{"formula": "surface-hydroxylated m-HfO₂(-111) (2.3 OH_t and 2.3 OH_br per nm²)", "case": "surface Hf atom (bonded to 6 O, and to Cl of the adsorbate; 1.9 Å below the adsorbate-free surface's top heavy atom; one of 2 alike) beside intact adsorbed TiCl4, adsorbate coverage of 0.76 per nm²", "xc": "HSE06 ΔSCF on r2SCAN+rVV10 geometries", "remark": "its lab check passed, but had no case like this; a bond of the surface opens; less sure for a transition metal in a compound", "ΔEB(Hf 4f7/2) relative to the substrate line [eV]": 0.03}
{"formula": "hydroxylated monoclinic ZrO2(-111), with 4.5 bridging OH per nm²", "case": "Hf atom (bonded to 4 Cl, and to 2 O of the surface) of intact adsorbed HfCl4, coverage 0.75 per nm²", "xc": "HSE06 ΔSCF on r2SCAN+rVV10 geometries", "remark": "not checked against measurements; a bond of the surface opens; less sure for a transition metal in a compound", "hafnium 4f7/2 core-electron binding energy shift (ΔCEBE) from Hf bonded to 4 Cl in gaseous HfCl₄ [eV]": -2.51}
{"formula": "β-Si₃N₄ (0001) with surface densities of 6.0 nm⁻² for NH₂ and 6.0 nm⁻² for NH", "case": "Hf atom (bonded to 4 O, and to N of the surface) of intact adsorbed Hf(OEt)4, adsorbate coverage of 0.67 per nm²", "xc": "PBEsol ΔSCF on r2SCAN+rVV10 geometries", "remark": "not checked against measurements; less sure for a transition metal in a compound", "core-level Hf 4f7/2 binding-energy shift (relative to Hf bonded to 4 O in gaseous Hf(OEt)4) [eV]": -1.27}
{"formula": "α-cristobalite SiO2(101) with 4.9 single silanols per nm²", "case": "Hf atom (in C10H12HfLaO3; bonded to 3 O, and to 2 O of the surface) of the adsorbed product of the step Hf-O-H* + LaCp3 → Hf-O-La(C5H5)2* + CpH (earlier: HfCl4 binds at O-H and loses Cl as HCl, then H2O replaces the grafted group's Cl with OH, releasing HCl (three times)), coverage 0.61 per nm²", "xc": "HSE06 ΔSCF on r2SCAN+rVV10 geometries", "remark": "not checked against measurements; the product may have lower forms; less sure, as electrons probably drifted into a level that the hole pulls down; less sure for a transition metal in a compound", "hafnium 4f7/2 core-electron binding energy shift (ΔCEBE) from Hf bonded to 4 Cl in gaseous HfCl₄ [eV]": -1.79}